{"compound": "barium silver oxide Ba4Ag2O", "space_group": "I4/mmm", "method": "r2SCAN", "plasma frequency [eV]": 2.32, "rms Fermi velocity [×10⁵ m/s]": 3.18, "resistivity times mean free path [×10⁻¹⁶ Ω m²]": 30.9, "lowest plasma frequency [eV]": 1.74, "highest plasma frequency [eV]": 2.57, "resistivity times mean free path along best axis [×10⁻¹⁶ Ω m²]": 25.8}